TaNbC2 in P-6
functional: PET-MAD-S 1.6 (machine-learned potential)
single-crystal elastic constant C44: 156.8 GPa
Hill-averaged Poisson ratio: 0.269
speed of sound (longitudinal, polycrystalline): 6.751 km/s
vt (polycrystal): 3.798 km/s
θD^el: 546.9 K

AlInS₃ in P6₃/mmc, #194
functional: PBE+D3(BJ)
volume per atom: 20.5 Å^3/atom